{"compound": "beta-Ga2O3", "space_group": "C2/m", "system": "C on O's site next to Fe on Ga's site, charge +1, spin 2, on the Ga site with 6 O at a mean 2.00 Å and the O site with 3 Ga at a mean 1.87 Å, about Cs symmetry, nucleus: O with 2 Ga at 1.84 to 1.95 Å and 1 Fe at 1.93 Å, 1.93 Å from the atom with the most spin, mean of 2 alike", "method": "DD-PBE0 on HSE06 geometries", "remark": "may be spin-contaminated", "¹⁷O Fermi contact term [MHz]": -16.4, "¹⁷O anisotropic hfi parameter (A∥ − a)/2 [MHz]": 2.16, "nuclear quadrupole coupling constant of ¹⁷O [MHz]": 4.08, "site spin magnetisation (Voronoi-cell integration) [electrons]": 0.126}
{"compound": "amorphous mixed oxide of indium, gallium and zinc in the atomic proportions 2:1:2", "system": "O atom (bonded to 1 In and 3 Zn at 1.91 to 2.32 Å), defect-free, quenched sample 7", "method": "r2SCAN with semicore states", "remark": "such values missed their lab check; a learned potential made the glass", "¹⁷O C_Q [MHz]": 1.01}